Q: What does HSE06 give for fluorite ceric oxide?
A: The theoretical VBM–CBM gap is 3.52 eV.
As measured, it has a band gap of 3.19 eV.

Task: estimate the HSE06 result for rubidium aluminum tin telluride (RbAlSn<sub>2</sub>Te<sub>6</sub>) (P1, no. 1).
Answer: theoretical VBM–CBM gap 1.56 eV

Task: estimate the HSE06 result for FeBe4Si (F-43m).
Answer: theoretical VBM–CBM gap 1.26 eV

Q: What does HSE06 give for hafnium zirconium oxide (Hf<sub>2</sub>ZrO<sub>6</sub>) (P4<sub>2</sub>/nmc, no. 137)?
A: The theoretical VBM–CBM gap is 6.03 eV.